With HISS, we obtain for a complex of a Zn antisite on the Ga site and a Ga antisite on the Zn site in GaInO4Zn (P2/m, #10) (with its cations ordered, net spin 1 μB at charge +1 and 0 μB at charge 0, in a metastable form at charge +1) (remark: from an extrapolated curve; such barriers missed their lab check, and real ones can be far lower) a Marcus electron-capture barrier, q = +1 of 0.94 eV, an E_b,p (classical, CC diagram, q = 0 before capture) of 0.05 eV and a Marcus-theory energy barrier to hole capture, initial charge 0 of 0.07 eV.
Calculations on a complex of O at an interstitial site and a substitutional Au impurity in c-Si (net spin 0 μB at charge +1 and 1 μB at charge 0) with DD-r2SCAN (remark: such barriers missed their lab check, and real ones can be far lower) yield a Marcus electron-capture barrier, q = +1 of 1.82 eV, an E_b,p (classical, CC diagram, q = 0 before capture) of 0.12 eV and a Marcus-theory energy barrier to hole capture, initial charge 0 of 0.08 eV.